First-principles data

1. InTlNa2Br4 in #10: r2SCAN+SOC formation energy per atom -1.38 eV per atom
2. Ag2Ga2S3Te in P3m1, at 1 GPa: HISS+SOC calculated band-gap energy 0.00 eV
3. ordered Cd0.25Mg0.75Se0.75Te0.25 in #160: mTASK calculated band-gap energy 3.64 eV
4. NiPtHf2Ge2 in #160: DFT (LDA) calculated band-gap energy 0.78 eV
5. Zn3Pd2 in #166: PET-MAD-S 1.6 (machine-learned potential) polycrystalline shear modulus in the Voigt-Reuss-Hill approximation 24.41 GPa, Hill-averaged Young's modulus 68.52 GPa, C11 209.2 GPa, C12 94.43 GPa, C13 71.18 GPa, C33 180.8 GPa
6. ordered LaSe0.75S0.25 in #221, on the lattice of Y4Se3S: r2SCAN-L (remark: doubtful: the k-mesh, or the interpolation on it, may be too coarse) density of states within about 0.2 eV of the Fermi energy 0.444 states/eV per atom
7. ordered Sc0.75Ga0.25N in #47, +1.6% biaxial strain in the (010) plane: DFT-r2SCAN calculated minimum direct band gap 0.915 eV
8. CdPb4S3Se2 in #107: DFT-r2SCAN direction-averaged hole mass mh (harmonic mean) 0.249 m₀
9. InHCl in #139: DFT-HSE06 mass density 2.727 g/cc, longest Cl–X distance (X = first-shell neighbor) 3.201 Å
10. ordered Sc0.5Ga0.25Al0.25N in #123, at 2.5 GPa: DFT-r2SCAN calculated band-gap energy 0.85 eV
11. GaAg2BTe3Se in #1: DFT-r2SCAN highest Gamma-point phonon wavenumber of the calculated cell 518.1 cm^-1, E_mix (ref. Ag2GaBSe4 and Ag2GaBTe4, both I-4) 8.745 meV per atom
12. AlGa2 in #123: WC (remark: doubtful) density of states within about 0.2 eV of the Fermi energy 0.404 states/eV per atom
13. Sn2PbSi in P3m1, on the lattice of Sn2GeSi: HSE03 calculated band-gap energy 0.00 eV
14. SnMgNa2Te4 in #10: SCAN+rVV10 density of states within about 0.2 eV of the Fermi energy 0.313 states/eV per atom
15. MgTl2SiS4 in #121: DFT-HSE06 calculated band-gap energy 1.46 eV
16. Zr3S2Se4 in #164: r2SCAN+rVV10 volume 24.7 Å³ per atom
17. Ga5InSb6 in #156: DFT-PBEsol polycrystalline shear modulus in the Voigt-Reuss-Hill approximation 27.70 GPa, Hill-averaged Young's modulus 70.01 GPa, C11 89.72 GPa, C12 32.86 GPa, C13 22.88 GPa, C33 108.3 GPa
18. MgSbS2Br in #12: DFT-PBEsol direction-averaged hole mass mh (harmonic mean) 2.231 m₀, polycrystalline shear modulus in the Voigt-Reuss-Hill approximation 25.31 GPa, Hill-averaged Young's modulus 62.66 GPa, Poisson's ratio (Hill) 0.238, longitudinal sound velocity vl (polycrystalline) 4.166 km s⁻¹
19. TlCl2Br in #8: r2SCAN+rVV10 volume 29.4 Å³ per atom
20. ordered BaTeSe0.5S1.5 in #42: DFT-r2SCAN mean interatomic distance between sulfur and its 2 nearest neighbouring atoms 2.667 Å
21. Ba2MgInAu4Zn4 in C2/m: PET-OMat-S (machine-learned potential) volume 23.6 Å³ per atom
22. 2H-SiC in #186, +1.6% uniaxial strain along [1-100], other dimensions held: SCAN E(ε) − E(0) 4.263 meV per atom, uniaxial stress σ (positive in tension) 8.288 GPa
23. BaCO3 in #155: DD-PBE0 calculated band-gap energy 7.93 eV
24. InGaAl2Sb3As in Cm: DFT (LDA) formation energy per atom -0.17 eV per atom
25. IrRuTiMg in #216, -1% biaxial strain in the (111) plane: DFT-r2SCAN lattice parameter along the a axis 6.127 Å, mass density 10.56 g/cc, mean NN distance 2.640 Å, min. Ti–1NN distance 2.639 Å, longest Ti–X distance (X = first-shell neighbor) 2.696 Å, out-of-plane strain ε⊥ for the (111) orientation 0.918 %
26. CaCsI3 in #63, on the lattice of CsPbI3: DFT-r2SCAN static εr 7.0
27. SnCuLu in #186: PET-OMAD-S (machine-learned potential) volume 20.0 Å³ per atom
28. Ag2SrBaS2Se in #8: DFT-PBEsol (remark: doubtful) ε∞ (isotropic average) 7.412, isotropically averaged refractive index n(λ → ∞) 2.723
29. ordered Cd0.4Hg0.6S0.2Te0.8 in #8, -0.8% uniaxial strain along [010]: N12 volume 32.9 Å³ per atom
30. CdPo in #216: RPA@r2SCAN formation energy per atom -0.34 eV per atom
31. Al3NP2 in #186: DFT-r2SCAN formation energy per atom -0.74 eV per atom
32. ordered In0.75Ga0.25P0.75As0.25 in #6, at 6 GPa: DFT-r2SCAN lowest ω_opt(Γ) (< 0 if imaginary) 50.06 cm^-1